## HfTa$_3$N$_6$ [Ia-3], (110) surface plane
r²SCAN results
surface energy: 1.54 J m⁻²

## strontium zirconate [Pnma]
r²SCAN results
electronic contribution to the dielectric constant from r2SCAN: 4.25